Computed values

compound  system  method  remark  BE(Cu 2p3/2) relative to the Fermi edge with single-line experimental calibration [eV]  Cu 2p3/2 core-level shift with respect to the substrate line [eV]
bare Cu(100)  surface Cu atom (bonded to 8 Cu, and to Cl of the adsorbate; 0.1 Å above the adsorbate-free surface's top heavy atom) beside intact adsorbed SiMe3Cl, coverage 0.99 per nm²  PBEsol ΔSCF on r²SCAN+rVV10 geometries  its lab check passed, but had no case like this  932.47  -0.34